We ran LAK on r2SCAN geometries on an O atom (bonded to 3 In and 1 Zn at 1.99 to 2.38 Å) in InGaZnO$_{4}$ with an amorphous structure (defect-free, quenched sample 6) (remark: such values missed their lab check; a learned potential made the glass) and found that its quadrupole coupling C_Q of ¹⁷O is -2.77 MHz.